First-principles data

ligand-exchange pathway from Ni(CH2CHCH2)2 + SiH2Cl2 to Ni(CH2CHCH2)Cl + SiH2ClCH2CHCH2 in the gas phase by r2SCAN-D4//ωB97X-D3(BJ) (remark: not checked against measurements) => enthalpy change of the reaction at 298 K 77.0 kJ mol⁻¹